Calculated properties

ωB97M-V//ωB97X-D3(BJ) gives gaseous W(O)Et4 (name: tetraethyloxotungsten) a C 2p character of the orbital vacated on vertical ionization of 54 %, a W 5d character of the orbital vacated on vertical ionization of 19 %, an O 2p character of the orbital vacated on vertical ionization of 13 %, a H 1s character of the orbital vacated on vertical ionization of 8 % and an RMS radius of the orbital vacated by vertical ionization of 2.1 angstrom.